First-principles data

Crystal & Symmetry & System & Theory & Remark & Result \\
\hline
stannite Cu₂CdSnTe₄ & - & Fe at the Cu position (FeCu), substituted fraction x = 1/8 & PBEsol & doubtful: the moment doesn't fit the electron count, so bands are partly filled on this k-mesh & total magnetic moment per cell 3.304 Bohr magnetons; maximum local spin moment 2.829 Bohr magnetons \\
LiMnPO₅ & P1̄ & Si at the P position (SiP), substituted fraction x = 1/4 & optPBE-vdW & - & total magnetic moment per cell 1 Bohr magnetons; maximum local spin moment 2.502 Bohr magnetons \\
alpha-Zn₃V₂O₈ & - & Pt at the vanadium position (Pt(V)), substituted fraction x = 1/4 & PBEsol & - & total magnetic moment per cell 1 Bohr magnetons; maximum local spin moment 0.308 Bohr magnetons \\
BaSF & C2/m & Cs at the Ba position (CsBa), substituted fraction x = 1/8 & PBEsol & - & total magnetic moment per cell 1 Bohr magnetons; maximum local spin moment 0.097 Bohr magnetons \\
ScTl₂InBr₆ & R3 & neutral Sc antisite on the Tl site (ScTl) (site 2 of 2), 30 atoms per supercell & SOGGA11 & - & total magnetic moment per cell 2 Bohr magnetons; maximum local spin moment 0.613 Bohr magnetons \\
In₅P₃S₃ & Pm & Pb at the In position (PbIn) (next to 1 P and 3 S), substituted fraction x = 1/15 & vdW-DF2 & doubtful: the moment doesn't fit the electron count, so bands are partly filled on this k-mesh & total magnetic moment per cell 0.829 Bohr magnetons; maximum local spin moment 0.129 Bohr magnetons \\
MgBrAt & C2/m & Al at the Mg position (AlMg), substituted fraction x = 1/12 & r2SCAN+D4 & - & total magnetic moment per cell 1 Bohr magnetons; maximum local spin moment 0.271 Bohr magnetons \\
LiLa₂FeO₆ & R3̄ & Ta at the La position (TaLa), substituted fraction x = 1/8 & r2SCAN+rVV10 & not the ground state & total magnetic moment per cell 14 Bohr magnetons; maximum local spin moment 2.955 Bohr magnetons \\
MoSn₂O₆ & P4₂/mnm & F at the O position (FO) (site 1 of 2), substituted fraction x = 1/24 & r2SCAN+D3(BJ) & - & total magnetic moment per cell 9 Bohr magnetons; maximum local spin moment 1.835 Bohr magnetons \\
double perovskite Ba₂UZnO₆ & - & neutral U antisite on the Ba site (UBa), 40 atoms per supercell & PBEsol & - & total magnetic moment per cell 4 Bohr magnetons \\
Pb2CoTeO6 & C2/m & neutral Pb vacancy, 30-atom cell & MVS & - & total magnetic moment per cell 11 Bohr magnetons; maximum local spin moment 3.027 Bohr magnetons \\
Cs₃MoO₃F₃ & R3 & Ta at the Mo position (TaMo), substituted fraction x = 1/4 & TM & - & total magnetic moment per cell 1 Bohr magnetons; maximum local spin moment 0.287 Bohr magnetons \\
PbP2O6 & P21/c & neutral P vacancy (site 1 of 4), 72-atom cell & r2SCAN & - & total magnetic moment per cell 1 Bohr magnetons; maximum local spin moment 0.386 Bohr magnetons \\
TlGaF₆ & R3̄ & Hg at the Tl position (HgTl), substituted fraction x = 1/4 & PBEsol & - & total magnetic moment per cell 1 Bohr magnetons; maximum local spin moment 0.293 Bohr magnetons \\
RbSbS₂ & P1̄ & P at the S position (PS) (site 3 of 4), substituted fraction x = 1/16 & TASK & - & total magnetic moment per cell 1.005 Bohr magnetons; maximum local spin moment 0.336 Bohr magnetons \\
Y3TaO7 & Cmcm & Hf substituting for Ta, 1 in 4 & r2SCAN+rVV10 & doubtful & total magnetic moment per cell 0.389 Bohr magnetons; maximum local spin moment 0.157 Bohr magnetons \\
YFe₂Ge₂ & I4/mmm & As at the Ge position (AsGe), dopant: As, 10% & MS-PBEl & doubtful & total magnetic moment per cell 8.027 Bohr magnetons \\
Ca₂Nb₂O₇ & Fd3̄m & Pt at the Nb position (PtNb), substituted fraction x = 1/8 & r2SCAN+D3(BJ) & - & total magnetic moment per cell 1 Bohr magnetons; maximum local spin moment 0.184 Bohr magnetons \\
MgO₂ & Pa3̄ & Ir at the Mg position (IrMg), substituted fraction x = 1/8 & revTPSS & - & total magnetic moment per cell 1 Bohr magnetons; maximum local spin moment 0.077 Bohr magnetons \\
CsGdS₂ & P6₃/mmc & P at the S position (PS), substituted fraction x = 1/16 & r2SCAN & doubtful: the run may have ended in a false, metastable or unconverged electronic or spin state & total magnetic moment per cell 57 Bohr magnetons \\
CrPd₂O₆ & - & neutral vacancy on the O sublattice (VO) (next to 1 Cr and 2 Pd) in a sheet, 27 atoms per supercell & PBEsol+SOC & - & total magnetic moment per cell 5.997 Bohr magnetons; maximum local spin moment 2.125 Bohr magnetons; highest atom-resolved orbital moment mL in absolute value 0.056 Bohr magnetons \\
Ta2NbVN4 & P-6m2 & B substituting for N (next to 3 Ta and 3 V), 1 in 16 & r2SCAN & doubtful: the moment doesn't fit the electron count, so bands are partly filled on this k-mesh & total magnetic moment per cell 0.592 Bohr magnetons; maximum local spin moment 0.107 Bohr magnetons \\
LaAuS₂ & Pc & As at the S position (AsS) (next to 2 Au), substituted fraction x = 1/16 & optB88-vdW & - & total magnetic moment per cell 1 Bohr magnetons \\
akimotoite (MgSiO₃) & R3̄ & Nb at the Si position (NbSi), substituted fraction x = 1/8 & LDA+U & - & total magnetic moment per cell 0.999 Bohr magnetons; maximum local spin moment 0.694 Bohr magnetons \\
InGaZnO₄ & R3m & Au at the In position (AuIn), substituted fraction x = 1/4 & BLYP & - & total magnetic moment per cell 1.999 Bohr magnetons; maximum local spin moment 0.847 Bohr magnetons \\
hexagonal Li3Sb & P63/mmc & Hg substituting for Li (9-fold site), 4.17% Hg & r2SCAN+rVV10 & doubtful: the moment doesn't fit the electron count, so bands are partly filled on this k-mesh & total magnetic moment per cell 0.630 Bohr magnetons; maximum local spin moment 0.085 Bohr magnetons \\
In2Ga3Al3N8 & R3m & Cd substituting for Al (site 1 of 3), 16.7% Cd & r2SCAN & doubtful: the moment doesn't fit the electron count, so bands are partly filled on this k-mesh & total magnetic moment per cell 0.531 Bohr magnetons; maximum local spin moment 0.387 Bohr magnetons \\
MgGaAlO4 & C2/m & neutral Ga vacancy, 42-atom cell & PBEsol+D3(BJ) & - & total magnetic moment per cell 2.999 Bohr magnetons; maximum local spin moment 0.456 Bohr magnetons \\
ilmenite-type LiNbO₃ & - & Ir at the Nb position (IrNb), substituted fraction x = 1/8 & LDA & - & total magnetic moment per cell 2 Bohr magnetons; maximum local spin moment 1.016 Bohr magnetons \\
Ge₂Si & P31m & Mn at the Si position (MnSi), substituted fraction x = 1/12 & LDA & doubtful: the moment doesn't fit the electron count, so bands are partly filled on this k-mesh & total magnetic moment per cell 3.124 Bohr magnetons; maximum local spin moment 3.120 Bohr magnetons \\
Zn₄In₄PO₉ & R3m & middle one of the dopant pairs & PBEsol+U & - & total magnetic moment per cell 1.997 Bohr magnetons; maximum local spin moment 0.319 Bohr magnetons \\
YSc₂InN₄ & Cmmm & neutral vacancy on the In sublattice (VIn), 32 atoms per supercell & r2SCAN & - & total magnetic moment per cell 2.996 Bohr magnetons; maximum local spin moment 0.411 Bohr magnetons \\